Simulation summary

At the scalar-relativistic r²SCAN level, an isolated W⁰–Hg⁰ atom pair (lowest electronic state found, relative to the separate atoms) (remark: not checked against measurements; lacks spin-orbit coupling, which matters here) shows an interaction energy (2 Å apart) of 4.764 eV, an interaction energy (2.2 Å apart) of 1.565 eV, an interaction energy (2.4 Å apart) of 0.181 eV, an interaction energy (2.6 Å apart) of -0.344 eV and an interaction energy (2.8 Å apart) of -0.479 eV. At the scalar-relativistic PBE0 level, an isolated Ne⁰–Ga⁰ atom pair (lowest electronic state found, relative to the separate atoms) (remark: not checked against measurements) shows an interaction energy (1 Å apart) of 48.77 eV, an interaction energy (1.1 Å apart) of 29.71 eV, an interaction energy (1.2 Å apart) of 18.45 eV, an interaction energy (1.3 Å apart) of 11.73 eV, an interaction energy (1.4 Å apart) of 7.645 eV and an interaction energy (1.5 Å apart) of 5.109 eV.